compound & space group & method & result \\
\hline
tetragonal Cd1 Hf1 (001) surface & P4/nmm, No. 129 & r2SCAN & WF 3.5 eV \\
cubic Mg3 Ni1 O4 & Pm-3m, No. 221 & r2SCAN+U & calculated blueshift of the optical absorption onset from the electronic band gap 0.40 eV; birefringence at 589 nm 0.000; n(589 nm) 1.94 \\